First-principles data

- Lu3Pd4 [R-3], Cu substituting for Pd (site 2 of 3), 1 in 16: r2SCAN substitution energy 1.4 eV
- PdYGe2 [P21/m], Hf_{Y}, 1 of 8 replaced: HSE06 substitution energy 1.7 eV
- PdTl2 [I4/mcm], Cd substituting for Pd, 1 in 8: r²SCAN+SOC substitution energy 0.8 eV
- AlGa3Se4 [P3m1], Bi_{Se} (site 5 of 8), 1 of 24 replaced: LDA (remark: doubtful: it includes the strain energy of another functional's geometry) substitution energy 2.2 eV
- HfCaGeO5 [C2/c], Cl_{O} (site 1 of 3), 1 of 20 replaced: r²SCAN+rVV10 substitution energy 4.5 eV
- Sc3P2 [Pnma], As_{P} (7-fold site), 1 of 16 replaced: PBEsol substitution energy 0.4 eV
- Zn2CdS3 [R3m], Ga_{Zn} (site 1 of 2), 1 of 8 replaced: PET-OMat-S (machine-learned potential) substitution energy 1.0 eV
- MoWTe4, Ta_{W} in a sheet, 1 of 6 replaced: HSE06 (remark: doubtful: it includes the strain energy of another functional's geometry) substitution energy -0.8 eV
- Y2La2Ge2O [I4/mmm], N_{O}, 1 of 5 replaced: r2SCAN substitution energy 2.4 eV
- 15R-SiC, Mg_{Si} (site 4 of 5), 1 of 35 replaced: AM05 (remark: doubtful: it includes the strain energy of another functional's geometry) substitution energy 4.7 eV
- ZnWF6 [R-3], Nb substituting for W, 1 in 4: OFR2 (remark: doubtful: it includes the strain energy of another functional's geometry) substitution energy -3.9 eV
- BiGa2Sr5 [Fmmm], Si_{Ga}, 1 of 8 replaced: PET-OMat-S (machine-learned potential) substitution energy -0.3 eV
- PtLaMg2 [Cmcm], Li_{Mg}, 1 of 12 replaced: r2SCAN substitution energy 0.4 eV
- Cu2Rh4Sc2B [I4/mmm], C_{B}, 1 of 4 replaced: SevenNet-l3i5 (machine-learned potential) substitution energy 1.4 eV
- Pd4Ga3Ge [R3], Li substituting for Ga, 1 in 12: HSE06 (remark: doubtful: it includes the strain energy of another functional's geometry) substitution energy -0.4 eV
- NbMoS2Se2 [Pm], P substituting for Se (site 4 of 4), 1 in 8: MACE-MPA-0 (machine-learned potential) (remark: doubtful: it includes the strain energy of another functional's geometry) substitution energy 1.5 eV
- V3Ti5C2N2 [Cm], Si_{C} (next to 3 Ti and 3 V), 1 of 4 replaced: r2SCAN substitution energy 3.2 eV
- Hf3N [R-3c], Ti_{Hf}, 1 of 24 replaced: OFR2 (remark: doubtful: it includes the strain energy of another functional's geometry) substitution energy 0.2 eV
- CaLiSb [Pnma], Ni_{Li}, 1 of 8 replaced: vdW-DF (remark: doubtful: it includes the strain energy of another functional's geometry) substitution energy 1.8 eV
- CaIrAl4Si2 [P4/mmm], Ta substituting for Ca, 1 in 4: HSE06 substitution energy 4.3 eV
- hexagonal InGaO3 [P63/mmc], Be substituting for In, 1 in 6: PBEsol substitution energy 1.7 eV
- ZrHfMg2N4 [P2/m], Bi_{Zr}, 1 of 4 replaced: PBEsol substitution energy 7.4 eV
- Y2BiO2 [I4/mmm], Zn substituting for Bi, 1 in 5: HSE06 substitution energy 1.6 eV
- A15 AuTa3 [Pm-3n], Au-site vanadium, 1 of 8 replaced: PET-OMat-S (machine-learned potential) substitution energy -0.3 eV
- Al4NP3 [Amm2], Zn substituting for Al (next to 4 P), 1 in 24: PBEsol substitution energy 1.4 eV
- PdHfSi [Pnma], Bi_{Si}, 1 of 8 replaced: r2SCAN substitution energy 2.5 eV
- SrIn2P2 [R-3m], Sn substituting for In, 1 in 14: PBEsol (remark: doubtful) substitution energy 0.8 eV
- CaSrBa2 [P4mm], Cs_{Ba} (next to 8 Ba, 4 Ca and 2 Sr), 1 of 16 replaced: BEEF-vdW (remark: doubtful: it includes the strain energy of another functional's geometry) substitution energy 0.8 eV
- Au [C2/m], Pd substituting for Au (site 2 of 2), 1 in 27: r2SCAN substitution energy -0.4 eV
- PtIr3Ca2Si4 [C222], Al_{Si} (site 2 of 3), 1 of 12 replaced: PET-OMat-S (machine-learned potential) substitution energy 0.0 eV
- In5Sc3 [Cmmm], Al_{In} (site 3 of 3), 1 of 20 replaced: r²SCAN+SOC (remark: doubtful: it includes the strain energy of another functional's geometry) substitution energy 0.2 eV
- inverse spinel In2MgO4 [Imma], Ag_{Mg}, 1 of 4 replaced: PBEsol+D3(BJ) (remark: doubtful: it includes the strain energy of another functional's geometry) substitution energy 6.5 eV